DFT results

| Compound | Space group | Case | Method | Remark | Result |
|---|---|---|---|---|---|
| CaAu4Bi4 | I4/m | - | HSEsol | - | density of states within about 0.2 eV of the Fermi level 0.283 states/eV per atom |
| AlGa2N3 | Cmc21 | constrained to the AlIn2N3 lattice | PBEsol | doubtful | static permittivity 14 |
| YAu4Ag2 | I4/mmm | - | vdW-DF2 | - | density of states within about 0.2 eV of the Fermi level 0.495 states/eV per atom |
| TaV2Cr4Mo | Pmmm | - | r2SCAN | - | bulk modulus 239 GPa |